Calculated properties

[LAK on r2SCAN geometries] Ce-substituted cubic SrTiO3 (Pm-3m) ([Ce] = 1.0×10²¹ cm⁻³, 6.25% of Sr sites), without spin-orbit coupling, periodic arrangement of neutral dopant atoms, undoped bulk r2SCAN cell dimensions (remark: not checked against measurements; forms that distort the whole host were lower): mean energy of the minority-spin Ce f level in the conduction band (above the valence band edge) = 4.23 eV, bottom of the minority-spin Ce f level in the conduction band (above the valence band edge) = 3.99 eV, top of the minority-spin Ce f level in the conduction band (above the valence band edge) = 4.56 eV, filling of the minority-spin Ce f level in the conduction band = 0.0 %, share on Ce of the minority-spin Ce f level in the conduction band = 60 %
[RPBE on r2SCAN geometries] Nb4N3 [No. 139], dissolved Zr, element-rich limits at μi = μi(pure element) or where a vacancy formation energy reaches zero, other compounds neglected (remark: the same calculation in r2SCAN missed its lab check): equilibrium activation energy of diffusion by Nb vacancies, from its most stable site (Nb-rich) = 5.08 eV, equilibrium activation energy of diffusion by Nb vacancies, from its most stable site (N-rich) = 3.71 eV
[r2SCAN with HSE06 band edges] cubic BAs, cadmium at the boron position (Cd_B) (remark: not converged with the cell's size; this method missed its lab check): transition level above valence band (0/-1) = 0.65 eV, transition level below conduction band (0/-1) = 1.18 eV
[r2SCAN] polar orthorhombic (Pca21) HfO2 with Ca on 6.25% of the cation sites and compensating vacancies on 3.12% of the O sites, film orientation (111), biaxial strain -2%, one Hf30Ca2O62 SQS, switching path: uniform, via Pbcm, oxygen through the cation planes (remark: not checked against measurements): switching barrier = 149.8 meV per formula unit, energy of the reversed state relative to the start, with the dopants left in place = 1.2 meV per formula unit, spontaneous polarization (half the charge switched along c) = 64.8 μC/cm²
[optB88-vdW//rev-vdW-DF2] the reaction Ir(EtCp)(cod)* → Ir(EtCp)* + cod* on Ir(111) precovered with 0.6 (EtCp) per nm², 1.61 nm² cell, cod: 1,5-cyclooctadiene (remark: the same calculation in rev-vdW-DF2 missed its lab check on clean surfaces' barriers; a lower path, on which other bonds change too, may exist; DFT didn't follow the whole path; it binds differently on the clean surface; the clean surface's value is doubtful): energy of the transition state less that on the clean surface, both relative to the gas = 0.14 eV
[HSE06] wurtzite GaN [P63mc], Fe on Ga's site next to S on N's site, in its lowest form at each charge (remark: not checked against measurements): lowest principal value of the elastic dipole (positive if it expands the crystal) (charge 0) = 15.7 eV, middle principal value of the elastic dipole (positive if it expands the crystal) (charge 0) = 17.5 eV, highest principal value of the elastic dipole (positive if it expands the crystal) (charge 0) = 18.7 eV
[harmonic transition-state theory on rev-vdW-DF2] reaction Mo(PhMe)2* → Mo(PhMe)* + PhMe* on Mo(110) precovered with 9.1 H per nm², 1.75 nm² of surface per periodic cell (remark: this method missed its lab check on clean surfaces' barriers; the path may rise further; only an estimate, as no saddle converged; may be too fast, as any rise to the separated fragments isn't counted): log10 of the forward rate constant in s⁻¹ (200 °C) = 2.8, log10 of the forward rate constant in s⁻¹ (300 °C) = 4.4, log10 of the forward rate constant in s⁻¹ (400 °C) = 5.5
[rev-vdW-DF2] reaction Cu(P(CH3)3)(Cp)* → Cu(cyclo[CCHCHCHCH])(P(CH3)3)* + H* on Al-terminated θ-CuAl2(001) precovered with 3.3 (Cp) per nm², 1.83 nm² of surface per periodic cell (remark: the surface itself rearranges; the layer rearranges into a higher form than its reference, and a lower one may exist; the search may have missed a lower arrangement of the layer): C-H distance in the transition state (breaking bond) = 1.63 Å, magnitude of the transition state's imaginary frequency (rigid slab) = 1175 cm-1, net Bader charge on the adsorbate in the transition state = -1.70 e, zero-point correction to the forward barrier = -0.18 eV